Compound, System, Theory, Remark, Result
non-crystalline AlOF, "ligand transfer F* + Zn(C2H5)2 → C2H5* + ZnF(C2H5), which hands C2H5 to a top Al atom (originally bonded to 4 F and 2 O), 1.39 nm² cell", r2SCAN+rVV10, not checked against measurements; one site of one small amorphous model; the starting site has a lower form, ΔE of the deepest bound state found vs. the separated reactants -1.43 eV
amorphous HfO₂ with 6.7 F/nm², "ligand transfer F* + SiCl(CH3)3 → Cl* + SiF(CH3)3, which hands Cl to a top Hf atom (originally bonded to 5 F and 1 O), 1.19 nm² cell", rev-vdW-DF2//r2SCAN+rVV10, "not checked against measurements; one patch of a glass that a learned potential made; the surface is metastable, as it has a lower form", ΔE of the deepest bound state found vs. the separated reactants -1.03 eV; energy change from the most tightly bound state found to the separated products 0.93 eV
HfF₄(100), "ligand transfer F* + SiCl(CH3)3 → Cl* + SiF(CH3)3, which hands Cl to a top Hf atom (originally bonded to 6 F), 1.52 nm² cell", rev-vdW-DF2//r2SCAN+rVV10, not checked against measurements, ΔE of the deepest bound state found vs. the separated reactants -1.19 eV; energy change from the most tightly bound state found to the separated products 1.08 eV
BaF2(111), "ligand transfer F* + BCl3 → Cl* + BFCl2, which hands Cl to a top Ba atom (originally bonded to 7 F), 1.48 nm² cell", RPBE//r2SCAN+rVV10, not checked against measurements, ΔE of the deepest bound state found vs. the separated reactants -1.18 eV; energy change from the most tightly bound state found to the separated products 0.51 eV
"(0001) surface of fluorinated α-Al₂O₃, 10.2 F atoms/nm²", "ligand transfer F* + SiCl(CH3)3 → Cl* + SiF(CH3)3, which hands Cl to a top Al atom (originally bonded to 2 O and 2 F), 1.37 nm² cell", HSE06-D3(BJ)//r2SCAN+rVV10, not checked against measurements; the starting site has a lower form, ΔE of the deepest bound state found vs. the separated reactants -1.38 eV; energy change from the most tightly bound state found to the separated products 1.16 eV
ScF₃(100) (5-fold-coordinated site), "ligand transfer F* + SiHCl(CH3)2 → Cl* + SiHF(CH3)2, which hands Cl to a top Sc atom (originally bonded to 5 F), 1.62 nm² cell", r2SCAN+rVV10, not checked against measurements, ΔE of the deepest bound state found vs. the separated reactants -1.60 eV; energy change from the most tightly bound state found to the separated products 1.25 eV
GaF₃(011̄2) (5-fold-coordinated site), "ligand transfer F* + GeCl4 → Cl* + GeFCl3, which hands Cl to a top Ga atom (originally bonded to 5 F), 2.01 nm² cell", ωB97M-V//r2SCAN+rVV10, not checked against measurements, ΔE of the deepest bound state found vs. the separated reactants -1.40 eV
fluorine-passivated wurtzite ZnO(101̄0) with 11.9 fluorine atoms per nm², "ligand transfer F* + Zn(C2H5)2 → C2H5* + ZnF(C2H5), which hands C2H5 to a top Zn atom (originally bonded to 4 F and 1 O), 1.34 nm² cell", rev-vdW-DF2//r2SCAN+rVV10, "not checked against measurements; the surface is metastable, as it has a lower form", ΔE of the deepest bound state found vs. the separated reactants -1.06 eV
GaN (0001) slab carrying 0.75 F per top Ga, "ligand transfer F* + TiCl4 → Cl* + TiFCl3, which hands Cl to a top Ga atom (originally bonded to 3 N and 3 F), 1.40 nm² cell", ωB97M-V//r2SCAN+rVV10, not checked against measurements; the polar slab has an unscreened field, ΔE of the deepest bound state found vs. the separated reactants -3.37 eV
fluorine-passivated β-Ga₂O₃(010) with 11.6 fluorine atoms per nm², "ligand transfer F* + AlCl(CH3)2 → CH3* + AlFCl(CH3), which hands CH3 to a top Ga atom (originally bonded to 3 F and 2 O; already with 1 CH3 in place of as many F), 1.37 nm² cell", rev-vdW-DF2//r2SCAN+rVV10, "not checked against measurements; the surface is metastable, as it has a lower form", ΔE of the deepest bound state found vs. the separated reactants -3.08 eV